{"formula": "TaAlLi4O6", "sg": "Amm2", "case": "(010) face, 15.5 Å film", "xc": "PBE0@PBE", "electron affinity χ [eV]": 0.89}
{"formula": "GaAlO3", "sg": "R3c", "case": "Al_Ga^0, 40-atom cell, from the pure elements", "xc": "MACE-MPA-0 (machine-learned potential)", "ΔEf [eV]": -2.86}